We ran GGA-PBEsol on neutral H at an interstitial site in ordered Ga<sub>0.875</sub>Al<sub>0.125</sub>P [Pm] (relative to the pure elements, supercell of 32 atoms) and found that its formation energy E<sub>f</sub> is 1.80 eV.